r2SCAN + spin-orbit coupling predicts that holes in CaPdTeO6 [P-31c] (remark: The holes are so heavy that they may hop rather than move in bands, which the calculation assumes) has a 300 K Seebeck coefficient when doped to 1e+18 carriers per cubic centimeter of 761 μV/K, a 300 K Seebeck coefficient when doped to 1e+19 carriers per cubic centimeter of 563 μV/K, a 300 K Seebeck coefficient when doped to 1e+20 carriers per cubic centimeter of 365 μV/K and a 300 K Seebeck coefficient when doped to 1e+21 carriers per cubic centimeter of 173 μV/K. r²SCAN gives SrCa4P8 [C2/m, No. 12] (at 300 K) a 50% quantile of the κL-weighted phonon frequency distribution for a 100 nm grain size of 85 1/cm and a 90% quantile of the κL-weighted phonon frequency distribution for a 100 nm grain size of 190 1/cm. r2SCAN+rVV10 gives potassium disulfide (K2S2) [P-62m, No. 189] a single-axis rms displacement u_rms (K, 298 K) of 0.147 Å and a single-axis rms displacement u_rms (S, 298 K) of 0.142 Å. r2SCAN+U and HSE06 gives 6H-A Ba3NiSb2O9 an ωLO,max of 740 1/cm. r2SCAN + spin-orbit coupling predicts that hole carriers in Hf2Ni2GaSb [I-42d, No. 122] (remark: The undoped crystal's own electrons and holes change the coefficient by 10 μV/K or more up to 10¹⁹ per cm³ at 600 K and up to 10²⁰ at 900 K, and the second set's often at heavier doping and lower temperature too. Those values, of which some even have their sign reversed, hang on the gap, and on giving electrons and holes the same relaxation time. HSE06 gives these bands a gap of 0.50 eV) has a 900 K Seebeck coefficient when doped to 1e+18 carriers per cubic centimeter of -125 μV/K, a 900 K Seebeck coefficient when doped to 1e+19 carriers per cubic centimeter of 37 μV/K, a 900 K Seebeck coefficient when doped to 1e+20 carriers per cubic centimeter of 332 μV/K and a 900 K Seebeck coefficient when doped to 1e+21 carriers per cubic centimeter of 168 μV/K. r²SCAN predicts that Cu4ZrTe4 [I-42m, No. 121] has a no of 3.202 and a refractive index nc (E ∥ c) of 3.249. r²SCAN gives Sr2Cu(PO4)2 [C2/m, No. 12] a single-axis rms displacement u_rms (Sr, 0 K) of 0.041 Å, a single-axis rms displacement u_rms (Cu, 0 K) of 0.041 Å, a single-axis rms displacement u_rms (P, 0 K) of 0.042 Å and a single-axis rms displacement u_rms (O, 0 K) of 0.060 Å. r²SCAN gives magnesium orthovanadate (Mg3V2O8) [Cmce, No. 64] an elastic compliance S11 at 0 K of 5.95 1/TPa, an elastic compliance S22 at 0 K of 5.26 1/TPa, an elastic compliance S33 at 0 K of 6.00 1/TPa, an elastic compliance S12 at 0 K of -1.10 1/TPa, an elastic compliance S13 at 0 K of -1.59 1/TPa and an elastic compliance S23 at 0 K of -1.64 1/TPa. r²SCAN gives RhRuF6 [R-3, No. 148] an upper limit of the phonon spectrum of 607 1/cm, a zone-center wavenumber νLO of the highest longitudinal mode of 607 1/cm, a first moment of the normalized phonon density of states of 321 1/cm, a Debye temperature from the mean phonon frequency of 616 K, a largest gap in the vibrational density of states (VDOS) of 10 1/cm and a zero-point energy correction of 59.8 meV per atom. r2SCAN+U predicts that CoU2O6 [P321, No. 150] has a lattice vibrational free energy at 50 K of 55 meV per atom, a lattice vibrational free energy at 100 K of 53 meV per atom, a lattice vibrational free energy at 200 K of 42 meV per atom, a lattice vibrational free energy at 298 K of 23 meV per atom, a lattice vibrational free energy at 600 K of -75 meV per atom and a lattice vibrational free energy at 1000 K of -261 meV per atom. r²SCAN predicts that magnesium thioaluminate (MgAl2S4) [Fd-3m, No. 227] (at 300 K) has a 50% quantile of the κL-weighted phonon frequency distribution of 75 1/cm and a 90% quantile of the κL-weighted phonon frequency distribution of 235 1/cm. r²SCAN predicts that bismuth niobate (BiNbO4) [C2/c, No. 15] has an isochoric specific heat capacity (298 K) of 0.325 J g⁻¹ K⁻¹.